Q: What does r²SCAN+rVV10 give for Al16In15TcSb31Se (space group Cm)?
A: The bulk modulus B is 51 GPa.

Q: What does r²SCAN give for the (110) surface of Al3Y2La3O12 (space group Ia-3d)?
A: The E_vac − E_VBM is 4.2 eV.

Q: What does derived from HSE06, and from the study of doping limits (r²SCAN+rVV10, against HSE06's band edges) give for Ag2GeSe2S (space group Cmc21)?
A: The separation of the n-type and p-type Fermi-level pinning energies is 1.11 eV.

Q: What does the study of adsorption in HSE06 (starting from r²SCAN's structures) give for the (001) surface of Ga10Ru12Ta3Ge (space group Amm2)?
A: The ΔE_ads(CO) at the HSE06 level is -0.40 eV.

Q: What does the study of a defect (r²SCAN, against HSE06's band edges) give for Na incorporated on the Be sublattice (NaBe) in InBe2LiTe4 (space group Pmn21)?
A: The defect formation enthalpy at mid-gap E_F under the growth conditions most favourable to the defect is 0.37 eV.

Task: estimate the r²SCAN+U result for the (100) surface of WO3 (space group Pna21) (on: cation).
Answer: energy of adsorption of H2O at a metal or metalloid ion site -0.97 eV, energy of adsorption of NH3 at a metal or metalloid ion site -1.32 eV and cation-site adsorption energy of H2O relative to that of NH3 0.35 eV

Q: What does r²SCAN+rVV10 give for the (10-10) surface of Ga6BiLiO12 (space group R-3)?
A: The semilocal IP is 7.45 eV and the χ (semilocal DFT) is 5.63 eV.

Task: estimate the optB86b-vdW result for BeCuTe2 (space group I-42d).
Answer: total magnetic moment per atom 0.0 μB per atom